{"formula": "Pb/1H-WS2 free-standing monolayer with a four-S vacancy cluster made of two adjacent empty columns (one Pb atom)", "xc": "RPBE on r2SCAN+rVV10 geometries", "remark": "the same calculation in r2SCAN+rVV10 missed its lab check", "maximum binding energy over all sites, relative to the free atom (positive = bound) [eV]": 2.36, "transition-state energy relative to the isolated atom, for passage through the sheet [eV]": 2.65, "energy at the most stable site relative to an adatom on the pristine sheet [eV]": -1.93, "relative energy of the pass-through transition state (zero: adatom on pristine sheet) [eV]": 3.09}
{"formula": "NaTl-type LiZn", "case": "(001)-oriented single crystal, current direction [110], completely diffuse boundary scattering at the surfaces", "xc": "r2SCAN + a Boltzmann size-effect model", "remark": "not checked against measurements; its bulk resistivity comes from a calculation that missed its lab check", "electrical resistivity as a 5 nm thin film at 295 K [micro-ohm cm]": 15.8, "electrical resistivity as a 10 nm thin film at 295 K [micro-ohm cm]": 11.7, "electrical resistivity as a 20 nm thin film at 295 K [micro-ohm cm]": 9.40}
{"formula": "aqueous GeCl3-OGeH3 + F⁻ reaction (Ge–O cleavage, GeO2 cluster model)", "case": "3 additional explicit water molecules, 1 M etchant, associative mechanism", "xc": "ωB97M-V/C-PCM//B3LYP-D4", "remark": "this method missed its lab check", "fourth transition-state free energy with respect to infinitely separated reactants (germanium–oxygen bond cleavage, 25 °C) [kJ mol⁻¹]": 0.9, "product-complex free energy at 25 °C, referenced to the free reactants [kJ mol⁻¹]": -20.2}
{"formula": "polar orthorhombic (Pca21) HfO2 with Y on 6.25% of the cation sites and Ta on 6.25% of the cation sites", "case": "unstressed, disorder represented by a single Hf28Y2Ta2O64 quasirandom cell", "xc": "r2SCAN", "remark": "not checked against measurements", "direction-averaged optical permittivity": 4.73}
{"formula": "Si–O bond cleavage in SiF3-OB(OH)3⁻ (borosilicate glass cluster model) by H3PO4 in aqueous solution", "case": "3 additional explicit water molecules, 1 M etchant, associative mechanism", "xc": "PBE0-D3(BJ)/SMD//B3LYP-D4", "remark": "this method missed its lab check; in ωB97M-V/SMD it lies below a neighboring minimum, so is no barrier from that side", "relative Gibbs energy of TS4 (2 H transfers, 25 °C, separated reactants taken as zero) [kJ mol⁻¹]": 7.6}
{"formula": "amorphous InZnO_x (In/Zn = 2/1)", "case": "O atom (bonded to 1 In and 3 Zn; 3.61 Å from the defect) at interstitial H (charge -1; as a hydroxyl; nearest metals Zn at 2.5 Å, Zn at 2.6 Å, In at 2.6 Å, In at 2.6 Å and In at 2.8 Å)", "xc": "HSE06 on r2SCAN geometries", "remark": "such values missed their lab check; a learned potential made the glass; it may ionize in a larger cell; metals trap two of the electrons, and in HSE06 such forms are almost never as stable as charge +1; includes a lasting rearrangement of the glass; the sign means little, as η is near 1", "nuclear quadrupole coupling constant C_Q of ¹⁷O [MHz]": -1.85}
{"formula": "InGaZnO4 (amorphous, low density, 4.75 g/cm³)", "case": "O atom (bonded to 2 In and 2 Zn; 1.53 Å from the defect) at an O vacancy (charge +2; the missing O was bonded to 1 In and 3 Zn; nearest metals In at 2.0 Å, Zn at 2.0 Å, Zn at 2.3 Å, Zn at 3.1 Å and Zn at 3.2 Å)", "xc": "HSE06 on r2SCAN geometries", "remark": "such values missed their lab check; a learned potential made the glass", "nuclear quadrupole coupling constant C_Q of ¹⁷O [MHz]": 2.93}
{"formula": "bcc Mo(110) / one sheet of graphene / bcc W(110) junction", "case": "bottom first, surface-cell ratio 8:11:8, strained no more than 2.3%, each crystal rotated 11° then 11° from the previous one measured between close-packed rows, zigzag rows of the sheet", "xc": "rev-vdW-DF2", "remark": "the same calculation in r2SCAN missed its lab check; an idealized interface; a layer is distorted or partly rebuilt", "work of adhesion (between the lower Mo and the graphene) [J/m²]": 1.33, "work of adhesion (between the graphene and the upper W) [J/m²]": 1.04}